Calculated properties

With HSE06, we obtain for Cs2SnH6 [P-3m1] a formation energy of 0.0 eV per atom.
With PBEsol, we obtain for GaLa<sub>3</sub>O [Pm-3m, no. 221] a formation energy of -1.4 eV per atom.
Calculations on NbTaW<sub>2</sub> [P2/m, no. 10] with HSE06 yield a formation energy of 0.0 eV per atom.
With AM05, we obtain for Ga<sub>3</sub>Ni<sub>2</sub>Ru [P4/mmm, no. 123] (remark: doubtful: it includes the strain energy of another functional's geometry) a formation energy of -0.4 eV per atom.
With BLYP, we obtain for Cs<sub>2</sub>F<sub>6</sub>KRh [Fm-3m, no. 225] (remark: doubtful: it includes the strain energy of another functional's geometry) a formation energy of -2.5 eV per atom.
With r2SCAN, we obtain for Cu<sub>2</sub>GeS<sub>2</sub>Se [Imm2, no. 44] a formation energy of -0.4 eV per atom.
Calculations on molybdenum phosphide (MoP) [P6<sub>3</sub>/mmc, no. 194] with PBEsol yield a formation energy of -0.7 eV per atom.
Calculations on AgAuLi<sub>2</sub>S<sub>4</sub>Zr [I222, no. 23] with PBEsol yield a formation energy of -0.9 eV per atom.
Calculations on BV<sub>2</sub> [I4/mcm, no. 140] with PET-OMat-S (machine-learned potential) yield a formation energy of -0.5 eV per atom.
Calculations on Al<sub>3</sub>Cu<sub>2</sub>La [P6/mmm, no. 191] with r2SCAN yield a formation energy of -0.5 eV per atom.
With PBEsol, we obtain for WPt4 [I4/m] a formation energy of -0.3 eV per atom.
With MACE-MPA-0 (machine-learned potential), we obtain for Mg<sub>5</sub>SSe<sub>4</sub> [Immm, no. 71] a formation energy of -1.3 eV per atom.
With PBEsol, we obtain for Al<sub>4</sub>NP<sub>3</sub> [Amm2, no. 38] a formation energy of -0.6 eV per atom.
Calculations on Ta<sub>3</sub>Ti<sub>2</sub> [I4/mmm, no. 139] with r²SCAN+SOC (remark: doubtful: it includes the strain energy of another functional's geometry) yield a formation energy of 0.1 eV per atom.
Calculations on BaVNiP2 [I-4m2] with HSE06 (remark: doubtful: it includes the strain energy of another functional's geometry) yield a formation energy of -1.1 eV per atom.
Calculations on Ca2MgB2O6 [C2/m] with r²SCAN+D3(BJ)-ATM yield a formation energy of -3.1 eV per atom.
Calculations on AlCaNbO<sub>6</sub>Sr [F-43m, no. 216] with MACE-MPA-0 (machine-learned potential) yield a formation energy of -3.1 eV per atom.
Calculations on CuPtSr [P-6m2, no. 187] with PET-OMAD-S (machine-learned potential) yield a formation energy of -0.4 eV per atom.
With r²SCAN+SOC, we obtain for N<sub>4</sub>Ta<sub>3</sub>V<sub>3</sub> [P4mm, no. 99] a formation energy of -1.1 eV per atom.
With PBEsol, we obtain for Al6P4AsSb [P3m1] a formation energy of -0.4 eV per atom.
With r²SCAN+rVV10, we obtain for SnTe<sub>4</sub>V [P-6m2, no. 187] a formation energy of -0.1 eV per atom.
Calculations on Sn<sub>3</sub>Te [P4/mmm, no. 123] with MACE-MPA-0 (machine-learned potential) yield a formation energy of -0.1 eV per atom.
Calculations on C<sub>2</sub>MoNb<sub>2</sub>Ta [P3m1, no. 156] with mBEEF (remark: doubtful: it includes the strain energy of another functional's geometry) yield a formation energy of -0.4 eV per atom.
Calculations on AsGeRu<sub>2</sub>Sr [I4mm, no. 107] with r2SCAN yield a formation energy of -0.7 eV per atom.